* Ru Σ7(21-30) with Ta: PBE work of separation 5.17 J/m², segregation energy -1.12 eV per solute, embrittling potency -0.391 eV per solute, segregation energy of the least bound solute -1.12 eV